Simulation summary

DFT-r2SCAN run on additional Br atom in a-WN, in one cell, at the most stable site, with nearby atoms W 2.55, W 2.73, N 2.79, N 2.81, W 2.84, N 2.88 Å away (remark: a most stable site has a host atom moved to another place, and a lower one may have been missed; a learned potential made the glass) finished: Bader charge QB of bromine = -0.47 e, estimated bromine partial volume v_Br = 31.7 Å^3, largest displacement of any host atom (here W) = 1.87 Å
DFT-r2SCAN run on cubic rhodium aluminide (Pm3̄m, no. 221), interstitial Br (Brᵢ) diffusion, Br surrounded by 4 Al and 2 Rh at the rate-determining saddle point for three-dimensional diffusion finished: QTAIM atomic charge q(Br) = -0.97 e, Br Bader volume = 17.1 Å^3